* Ba2La2Cu5Au (space group P-3m1): DFT-r2SCAN magnetic moment per atom 0.0 μB per atom